DFT results

Q: What does PET-OMat-S+D3(BJ) (machine-learned potential) give for YSc4N5 (C2/m)?
A: The formation energy is -2.06 eV/atom.

Q: What does PW91 give for rock-salt ZrN (Fm-3m) (remark: doubtful: it includes the strain energy of another functional's geometry)?
A: The formation energy is -2.01 eV/atom.
When it is measured, the formation enthalpy is -87 kcal/mol, or -1.89 eV/atom (298 K).

Task: estimate the r²SCAN result for TiWAl4 intermetallic (No. 38).
Answer: formation energy -0.24 eV/atom

Task: estimate the PBE+D3 result for Ga3AlPSb3 (Cm) (remark: doubtful: it includes the strain energy of another functional's geometry).
Answer: formation energy -0.21 eV/atom